1. Ba3 Si2 Sr1 (Pmc2$_1$): DFT-r2SCAN constant-volume specific heat capacity at 298 K 0.262 J g⁻¹ K⁻¹
2. lithium barium hydride (LiBaH$_3$) (Pm$\bar{3}$m): DFT-r2SCAN constant-volume specific heat capacity at 298 K 0.482 J g⁻¹ K⁻¹